{"compound": "As3BiO9", "space_group": "Cc", "method": "r2SCAN", "theoretical density [g/cm3]": 4.50, "E_hull (compound itself excluded from the hull) [meV/atom]": 45, "E_coh [eV atom⁻¹]": 4.07}